DFT results

a free-standing (-101) film of 8 cation layers cut from monoclinic (P21/c) ZrO2, with 1 × (3 O replaced by 2 N) on each face per 35 Å² cell by r2SCAN+rVV10 (remark: not checked against measurements; the k-mesh can miss a band edge) → electron affinity (from the bulk band edge, mean of both faces) 2.77 eV
unsupported (101) nanosheet comprising 8 cationic layers of orthorhombic Pca21-Hf0.5Zr0.5O2, c-axis polarization, alternating hafnium and zirconium planes, uptake of 1 OH⁻ per 37 Å² on the positive face and as many H⁺ on the negative face by one-shot HSE06 on r2SCAN+rVV10 orbitals and geometries (remark: not checked against measurements; sensitive to the arrangement of H; the k-mesh can miss a band edge) → electron affinity (from the bulk band edge, polarization's positive face) 1.31 eV, electron affinity (from the bulk band edge, polarization's negative face) 1.16 eV
unsupported (001) nanosheet comprising 6 cationic layers of orthorhombic Pca21-HfO2, polar along c, added Cl⁻/H⁺ ion pairs at 1 per 26 Å² cell, anion on the positive face and cation on the negative by HSE06 on r2SCAN+rVV10 geometries (remark: not checked against measurements; sensitive to the arrangement of H; the k-mesh can miss a band edge) → electron affinity (from the bulk band edge, polarization's positive face) 1.85 eV, electron affinity (from the bulk band edge, polarization's negative face) 1.39 eV
freestanding (100)-oriented rutile TiO2 (P42/mnm) film 6 cation layers thick, before adsorption by one-shot HSE06 on r2SCAN+rVV10 orbitals and geometries (remark: not checked against measurements; one-shot gaps come out too wide in this compound; the k-mesh can miss a band edge) → electron affinity (from the bulk band edge, mean of both faces) 4.56 eV